Crystal	Case	Functional	Remark	Result
CH3C(O)C(CH)CH2 on Ru(10-11)	-	rev-vdW-DF2	-	net atoms-in-molecules (AIM) charge of the adsorbate -1.03 e; Δφ on adsorption at 0.93 nm² per adsorbate -0.57 eV; highest unscaled harmonic adsorbate frequency ω_max 3065 cm-1
Cl atom adsorbed on Mo(321) at a B precoverage of 23.4 nm⁻²	periodic surface cell of 1.11 square nanometres	rev-vdW-DF2	the surface itself rearranges; the layer rearranges into a lower form than its reference	net atoms-in-molecules (AIM) charge of the adsorbate -0.67 e; Δφ on adsorption 0.19 eV; highest unscaled harmonic adsorbate frequency ω_max 394 cm-1
NH2NH on Rh(211) with 9.4 preadsorbed NH per nm²	periodic surface cell of 1.07 square nanometres	rev-vdW-DF2	-	net atoms-in-molecules (AIM) charge of the adsorbate -0.19 e; Δφ on adsorption -0.01 eV; highest unscaled harmonic adsorbate frequency ω_max 3405 cm-1
NF3 adsorbate on the Ti-terminated face of bare TiN(111)	molecularly adsorbed at 1.08 per nm²	r²SCAN+rVV10	the slab's magnetism is unchecked; the slab's magnetism is probably much exaggerated; at best metastable, as a reacted form is lower in r2SCAN+rVV10	net QTAIM charge of the adsorbate -0.32 e; ΔΦ -0.11 eV; absolute value of the Hirshfeld magnetic moment on the adsorbate 0.14 μ_B
NbCl5 on α-cristobalite SiO2(101) with 4.9 single silanols per nm²	molecularly adsorbed at 0.61 per nm²	r²SCAN+rVV10	-	net QTAIM charge of the adsorbate -0.04 e; vacuum level shift ΔE_vac due to adsorption 0.18 eV
clean Si-Co-Si trilayer-terminated CoSi2(111) with adsorbed SnCl4	molecularly adsorbed at 0.91 per nm²	r²SCAN+rVV10	partly dissociated, with a bond stretched by over 18%; at best metastable, as a reacted form is lower in r2SCAN+rVV10	net QTAIM charge of the adsorbate -1.09 e; ΔΦ 0.22 eV
SiH2I adsorbed on Si-terminated NiSi2(111)	-	rev-vdW-DF2	-	net atoms-in-molecules (AIM) charge of the adsorbate -0.03 e; Δφ on adsorption at 1.15 nm² per adsorbate 0.06 eV; highest unscaled harmonic adsorbate frequency ω_max 2144 cm-1
IrO(CH2CHCHCH2) on Ir(211)	-	rev-vdW-DF2	-	net atoms-in-molecules (AIM) charge of the adsorbate -0.40 e; Δφ on adsorption at 1.09 nm² per adsorbate -0.58 eV; highest unscaled harmonic adsorbate frequency ω_max 3108 cm-1
adsorbed CHCCHC on Ni–Si-terminated NiSi(010) (lattice constants ordered b < a < c)	-	rev-vdW-DF2	the surface itself rearranges	net atoms-in-molecules (AIM) charge of the adsorbate -2.51 e; Δφ on adsorption at 1.16 nm² per adsorbate -0.32 eV; highest unscaled harmonic adsorbate frequency ω_max 3018 cm-1
SiI2CH3 adsorbed on Si-terminated tetragonal WSi2(112)	-	rev-vdW-DF2	-	net atoms-in-molecules (AIM) charge of the adsorbate -0.13 e; Δφ on adsorption at 1.24 nm² per adsorbate 0.02 eV; highest unscaled harmonic adsorbate frequency ω_max 3036 cm-1
NH2 adsorbed on bare α-Al2O3(0001)	coverage 0.73 per nm², intact	r²SCAN+rVV10	-	net QTAIM charge of the adsorbate -0.19 e; vacuum level shift ΔE_vac due to adsorption -0.41 eV; absolute value of the Hirshfeld magnetic moment on the adsorbate 0.71 μ_B
OH adsorbed on Si(100)-(2×1), with one NH2 and one H on each dimer, and every NH2 on the same side of the row	coverage 0.85 per nm², intact	r²SCAN+rVV10	a bond of the surface opens	net QTAIM charge of the adsorbate -0.88 e; vacuum level shift ΔE_vac due to adsorption -0.13 eV; absolute value of the Hirshfeld magnetic moment on the adsorbate 0.01 μ_B
hexafluoroacetylacetone (enol) adsorbed on bare monoclinic HfO2(-111)	molecularly adsorbed at 0.76 per nm²	r²SCAN+rVV10	at best metastable, as a reacted form is lower in r2SCAN+rVV10	net QTAIM charge of the adsorbate -0.24 e; vacuum level shift ΔE_vac due to adsorption -0.05 eV
SiH2Br on Si-terminated tetragonal MoSi2(112)	-	rev-vdW-DF2	some starts fell apart, so it may be short-lived	net atoms-in-molecules (AIM) charge of the adsorbate -0.09 e; Δφ on adsorption at 1.24 nm² per adsorbate 0.16 eV; highest unscaled harmonic adsorbate frequency ω_max 2146 cm-1
AlMe3 adsorbed on bare zinc-blende ZnS(110)	molecularly adsorbed at 0.82 per nm²	r²SCAN+rVV10	-	net QTAIM charge of the adsorbate 0.23 e; vacuum level shift ΔE_vac due to adsorption -0.34 eV
CH2 adsorbed on the Co/Si-terminated CoSi(100) surface	-	rev-vdW-DF2	-	net atoms-in-molecules (AIM) charge of the adsorbate -0.88 e; Δφ on adsorption at 1.17 nm² per adsorbate 0.00 eV; highest unscaled harmonic adsorbate frequency ω_max 3044 cm-1
C2H6 on clean Si0.5Ge0.5(100), p(2×2) reconstruction with asymmetric (buckled) dimers	molecularly adsorbed at 0.82 per nm²	r²SCAN+rVV10	one random arrangement of the alloy	net QTAIM charge of the adsorbate -0.02 e; vacuum level shift ΔE_vac due to adsorption -0.16 eV
O3/Pt(111), clean surface	molecularly adsorbed at 0.94 per nm²	r²SCAN+rVV10	at best metastable, as a reacted form is lower in r2SCAN+rVV10	net QTAIM charge of the adsorbate -0.69 e; ΔΦ 0.31 eV
RuHCl(CO)3 adsorbed on Al-terminated RuAl(100)	-	rev-vdW-DF2	some starts fell apart, so it may be short-lived	net atoms-in-molecules (AIM) charge of the adsorbate -2.18 e; Δφ on adsorption at 1.07 nm² per adsorbate 1.50 eV; highest unscaled harmonic adsorbate frequency ω_max 2027 cm-1
SiHOC(CH3)(CHC(CH3)(O)) adsorbed on Si-terminated MnP-type RhSi(011) (axes b < a < c)	-	rev-vdW-DF2	-	net atoms-in-molecules (AIM) charge of the adsorbate -0.79 e; Δφ on adsorption at 1.58 nm² per adsorbate -0.12 eV; highest unscaled harmonic adsorbate frequency ω_max 3065 cm-1
pyridine adsorbed on chlorinated rutile TiO2(110), with 2.6 terminal Cl and 2.6 bridging Cl per nm²	coverage 0.87 per nm², intact	r²SCAN+rVV10	-	net QTAIM charge of the adsorbate 0.13 e; vacuum level shift ΔE_vac due to adsorption -1.00 eV
SiCl4 adsorbed on fluorinated wurtzite ZnO(10-10), with 11.9 F per nm²	coverage 0.75 per nm², intact	r²SCAN+rVV10	the surface is metastable, as it has a lower form; at best metastable, as a reacted form is lower in r2SCAN+rVV10	net QTAIM charge of the adsorbate 0.04 e; vacuum level shift ΔE_vac due to adsorption -0.23 eV
TiCl2 adsorbed on Si-terminated C54-TiSi2(111) precovered with 13.2 Si per nm²	1.36 nm² cell	rev-vdW-DF2	the search may have missed a lower arrangement of the layer	net atoms-in-molecules (AIM) charge of the adsorbate 0.41 e; Δφ on adsorption 0.28 eV; highest unscaled harmonic adsorbate frequency ω_max 439 cm-1